IrO3 in R-3c by r²SCAN => ε_2^inter(0.5 eV) 76, ε_2^inter(0.75 eV) 54, ε_2^inter(1 eV) 31, ε_2^inter(1.25 eV) 17, ε_2^inter(1.5 eV) 8.6, ε_2^inter(2 eV) 8.2
MnFeZnN in R3m by r²SCAN => ε_2^inter(3 eV) 13, ε_2^inter(5 eV) 7.6
ScMgRh2Ga2 in P-3m1 by r²SCAN => ε_2^inter(3 eV) 13, ε_2^inter(5 eV) 6.6
antiperovskite Ca3GeN by r²SCAN => ε_2^inter(3 eV) 4.9, ε_2^inter(5 eV) 5.9